Na<sub>2</sub>LaNdO<sub>4</sub> [I-4m2, No. 119], +2% uniaxial strain parallel to [110]; MACE-MPA-0 (machine-learned potential); volume per atom 16.3 Å3/atom
CdZnSeS [Pmm2, No. 25], (001) plane strained biaxially by -1%; DFT-r2SCAN; volume per atom 23.8 Å3/atom
GaAlAsSb [C2/m, No. 12]; DFT-PBEsol; volume per atom 20.3 Å3/atom
Bi3Sb [Pm]; PBE+D3; volume per atom 34.6 Å3/atom